Q: What does r2SCAN + T-matrix and Boltzmann transport give for F(As) in zinc-blende aluminum arsenide (space group F-43m, no. 216) (q = 0, F displaced into an interstitial–vacancy-like geometry, n_def = 1 × 10²⁰ cm⁻³) (remark: this method missed its lab check)?
A: The average inverse relaxation time for phonon-defect scattering at 0.5 THz (force-constant change ΔK only) is 0.049 ns⁻¹, the average inverse relaxation time for phonon-defect scattering at 1 THz (force-constant change ΔK only) is 1.1 ns⁻¹, the average inverse relaxation time for phonon-defect scattering at 1.5 THz (force-constant change ΔK only) is 12 ns⁻¹, the average inverse relaxation time for phonon-defect scattering at 2 THz (force-constant change ΔK only) is 120 ns⁻¹, the average inverse relaxation time for phonon-defect scattering at 3 THz (force-constant change ΔK only) is 80 ns⁻¹ and the average inverse relaxation time for phonon-defect scattering at 4 THz (force-constant change ΔK only) is 93 ns⁻¹.

Q: What does HISS give for interstitial H near the interface of HfO2/SiO2 on Si(110) (2.3 Å into the amorphous HfO2 from interface 3, the second interface of SiO2 with HfO2, bonded to 1 O at charge +1, bonded to 3 Hf at charge -1, Fermi level at the VBM of Si, against H2 molecules) (remark: one site in one model; not checked against measurements)?
A: The ΔHf (q = 0) is 2.39 eV and the ΔHf (q = -1) is 2.10 eV.

Task: estimate the ωB97M-V/C-PCM//B3LYP-D4 with no outer waters result for the aqueous half-reaction [VOF2(OH)(H2O)2] + H⁺ + e⁻ ⇌ [VOF2(H2O)3] (remark: the same calculation in ωB97M-V/SMD missed its lab check).
Answer: standard-state reduction potential referenced to SHE 1.09 V

Q: What does one-shot HSE06 on r2SCAN+rVV10 orbitals and geometries give for an unsupported MgO(110) film (NaCl structure, Fm-3m, 10 cation layers) (2×2 cell of area 50 Å², 2 O added to each side in a peroxo configuration) (remark: not checked against measurements; the k-mesh can miss a band edge)?
A: The mean IE of the two faces is 6.56 eV, the electron affinity referenced to the mean vacuum level of the two surfaces is 1.88 eV and the theoretical E_gap (counting any surface states) is 4.7 eV.